First-principles data

Crystal & Symmetry & System & Functional & Remark & Overall reaction energy per removed atom [eV] \\
\hline
bulk solid FeCl$_2$ & C2/m & etch reaction FeCl2(s) + 2 Hhfac(g) → Fe(hfac)2(g) + 2 HCl(g) & RPBE//r2SCAN+rVV10 & only r2SCAN+rVV10 has a lab check's verdict & 0.28 \\
five-coordinate site of α-AlF$_3$(01$\bar{1}$2) & - & reaction Al* + 3 F* + 2 H2O(g) → Al vacancy + AlF(OH)2(g) + 2 HF(g) at a top Al atom (originally bonded to 5 F), 1.92 nm² cell & r2SCAN+rVV10 & this method missed its lab check on which materials etch & 6.63 \\
(10$\bar{1}$0) LaCl$_3$ & - & reaction La* + 3 Cl* + 2 CF3COOH(g) → La vacancy + LaCl(CF3COO)2(g) + 2 HCl(g) at a top La atom (originally bonded to 8 Cl), 1.96 nm² cell & RPBE//r2SCAN+rVV10 & r2SCAN+rVV10 missed its lab check on which materials etch & 1.99 \\
bulk solid ScF$_3$ & Pm-3m & etch reaction ScF3(s) + 2 NH3(g) → ScF(NH2)2(g) + 2 HF(g) & ωB97M-V//r2SCAN+rVV10 & only r2SCAN+rVV10 has a lab check's verdict & 6.39 \\
NiCl$_2$(10$\bar{1}$4) plus one NiCl$_2$ unit & - & reaction Ni* + 2 Cl* + 2 HBr(g) → NiBr2(g) + 2 HCl(g) at the added Ni atom (originally bonded to 4 Cl), 1.44 nm² cell & r2SCAN+rVV10 & this method missed its lab check on which materials etch & 1.16 \\
HfO$_2$($\bar{1}$11) (monoclinic, chlorinated surface, 9.2 Cl/nm²) & - & reaction Hf* + 4 Cl* + 3 CF3COOH(g) → Hf vacancy + HfCl(CF3COO)3(g) + 3 HCl(g) at a top Hf atom (originally bonded to 4 O and 3 Cl), 1.31 nm² cell & r2SCAN+rVV10 & this method missed its lab check on which materials etch; includes the strain of a crowded layer; may include a rearrangement of the surface & 1.44 \\
bulk solid SnF$_4$ & I4/mmm & etch reaction SnF4(s) + THF(g) → SnF4(THF)(g) & RPBE//r2SCAN+rVV10 & only r2SCAN+rVV10 has a lab check's verdict & -0.24 \\
GaF3(01-12) at its fivefold site & - & reaction Ga* + 3 F* + 2 NMe3(g) → Ga vacancy + GaF3(NMe3)2(g) at a top Ga atom (originally bonded to 5 F), 2.01 nm² cell & ωB97M-V//r2SCAN+rVV10 & not checked against measurements & 1.48 \\
bulk solid CdF$_2$ & Fm-3m & etch reaction CdF2(s) + CO(g) → CdF2(CO)(g) & RPBE//r2SCAN+rVV10 & only r2SCAN+rVV10 has a lab check's verdict & 1.43 \\
bulk NiF2 & P42/mnm & etch reaction NiF2(s) + PMe3(g) → NiF2(PMe3)(g) & r2SCAN+rVV10 & a structure isn't fully relaxed; another spin state is close in energy & 1.91 \\
(110) CuCl & - & reaction Cu* + Cl* + NMe3(g) → Cu vacancy + CuCl(NMe3)(g) at a top Cu atom (originally bonded to 3 Cl), 1.60 nm² cell & HSE06-D3(BJ)//r2SCAN+rVV10 & not checked against measurements; the whole slab distorted, so it may not be the real surface & 1.08 \\
bare (01$\bar{1}$2) facet of Cr$_2$O$_3$ & - & reaction Cr* + 3 HCOOH(g) → Cr vacancy holding 3 H + Cr(HCOO)3(g) at a top Cr atom (originally bonded to 5 O), 1.32 nm² cell & r2SCAN+rVV10 & this method missed its lab check on which materials etch; the last uptake includes an O atom's return to its site & -1.15 \\
HfF4(-111) & - & reaction Hf* + 4 F* + 3 Hacac(g) → Hf vacancy + HfF(acac)3(g) + 3 HF(g) at a top Hf atom (originally bonded to 6 F), 1.78 nm² cell & r2SCAN+rVV10 & this method missed its lab check on which materials etch & 2.65 \\
α-Al$_2$O$_3$(0001) slab with a fluorinated surface holding 15.3 F per nm² & - & reaction Al* + 3 F* + 3 Hacnac(g) → Al vacancy + Al(acnac)3(g) + 3 HF(g) (acnac = 4-iminopent-2-en-2-olate) at a top Al atom (originally bonded to 3 O and 3 F), 1.37 nm² cell & RPBE//r2SCAN+rVV10 & r2SCAN+rVV10 missed its lab check on which materials etch & 3.01 \\
fluorinated ($\bar{1}$11)-oriented slab of monoclinic ZrO$_2$ with 18.0 × 10¹⁴ fluorine atoms per cm² & - & reaction Zr* + 4 F* + 2 Zn(C2H5)2(g) → Zr vacancy + ZrF2(C2H5)2(g) + 2 ZnF(C2H5)(g) at a top Zr atom (originally bonded to 6 F; already out on the surface, 6.4 Å from its lattice site), in a rebuilt form of the surface, 1.33 nm² cell & rev-vdW-DF2//r2SCAN+rVV10 & r2SCAN+rVV10 missed its lab check on which materials etch; the surface has many rebuilt forms, and lower ones may exist; the surface is metastable, as it has a lower form & 4.38 \\
rutile SnO$_2$(110) fluorinated to a coverage of 9.3 F atoms/nm² & - & reaction Sn* + 4 F* + THF(g) → Sn vacancy + SnF4(THF)(g) at a top Sn atom (originally bonded to 5 O and 1 F), 1.29 nm² cell & r2SCAN+rVV10 & not checked against measurements; sensitive to the slab's thickness & 4.75 \\